Computed values

DD-PBE0 gives one F atom replacing one O atom in a-InGaZnO4 at a reduced density of 5.53 g/cm³ (threefold O site in the pristine host, with Zn at 1.96 Å and In at 2.05 and 2.07 Å) (remark: a learned potential made the glass; not checked against measurements; one site in one model) a Fermi level, counted upwards from the conduction band minimum, at which the ion takes two electrons and parts into a neutral O vacancy and a distant ion (charge +1) of -0.16 eV.
DD-PBE0 predicts that fluorine substituting for oxygen in amorphous indium gallium zinc oxide (In:Ga:Zn = 1:1:4) (O site, d(O–Zn) = 1.99, 2.03, 2.04, 2.09 Å in the pristine structure) (remark: a learned potential made the glass; not checked against measurements; one site in one model) has a Fermi level, counted upwards from the conduction band minimum, at which the ion takes two electrons and parts into a neutral O vacancy and a distant ion (charge +1) of 0.45 eV.
DD-PBE0 predicts that substitutional F on the O site in amorphous Ga-Zn-O (Ga:Zn = 2:1) (on a threefold-coordinated O site with Ga (1.81, 1.88 Å) and Zn (1.99 Å) neighbors in the pristine host) (remark: a learned potential made the glass; not checked against measurements; one site in one model; includes a lasting rearrangement of the glass) has a Fermi level, counted upwards from the conduction band minimum, at which the ion takes two electrons and parts into a neutral O vacancy and a distant ion (charge +1) of -0.54 eV.
HSE06 (relaxed in HSE06) gives chlorine substituting for oxygen in amorphous indium gallium zinc oxide (In:Ga:Zn = 1:3:6) (O site with Ga–O = 1.83 Å, Zn–O = 2.04 Å and In–O = 2.13 Å before defect formation) (remark: a learned potential made the glass; not checked against measurements; one site in one model) a Fermi level, counted upwards from the conduction band minimum, at which the ion takes two electrons and parts into a neutral O vacancy and a distant ion (charge +1) of 0.56 eV.
HSE06 (relaxed in HSE06) gives chlorine substituting for oxygen in amorphous indium gallium zinc oxide (In:Ga:Zn = 3:1:1) (on a host O site, original nearest neighbours Zn (2.00 Å), Zn (2.06 Å), In (2.12 Å) and In (2.21 Å)) (remark: a learned potential made the glass; not checked against measurements; one site in one model) a Fermi level, counted upwards from the conduction band minimum, at which the ion takes two electrons and parts into a neutral O vacancy and a distant ion (charge +1) of 0.75 eV.
HSE06 (relaxed in HSE06) predicts that fluorine substituting for oxygen in amorphous indium gallium zinc oxide (In:Ga:Zn = 1:4:1) (at the position of a host O atom formerly bound to Ga (1.80 Å), Ga (1.81 Å) and Ga (2.03 Å)) (remark: a learned potential made the glass; not checked against measurements; one site in one model) has a Fermi level, counted upwards from the conduction band minimum, at which the ion takes two electrons and parts into a neutral O vacancy and a distant ion (charge +1) of -0.18 eV.
HSE06 (relaxed in HSE06) predicts that substitutional Cl on the O site in amorphous In-Zn-O (In:Zn = 5:1) (threefold O site in the pristine host, with Zn at 1.93 Å and In at 2.10 and 2.14 Å) (remark: a learned potential made the glass; not checked against measurements; one site in one model; a lower form exists) has a Fermi level, counted upwards from the conduction band minimum, at which the ion takes two electrons and parts into a neutral O vacancy and a distant ion (charge +1) of 0.82 eV.
r2SCAN predicts that fluorine substituting for oxygen in amorphous indium gallium zinc oxide (In:Ga:Zn = 2:3:1) (at the position of a host O atom formerly bound to In (2.05 Å), In (2.08 Å) and In (2.11 Å)) (remark: a learned potential made the glass; not checked against measurements; one site in one model) has a Fermi level, counted upwards from the conduction band minimum, at which the ion takes two electrons and parts into a neutral O vacancy and a distant ion (charge +1) of 0.65 eV.